DFT results

Crystal, Symmetry, Theory, Remark, Result
KLiSn₂Br₆, R3, r²SCAN, -, density 3.615 g/cm3; mean nearest-neighbor separation 2.831 Å; unit-cell edge length a 7.723 Å; length of lattice vector c 20.35 Å; avg. NN distance at the K site (6 neighbors) 3.245 Å
La2Au3Ga, Pmm2, r²SCAN, without LO-TO splitting, highest optical phonon frequency at Γ 197 cm⁻¹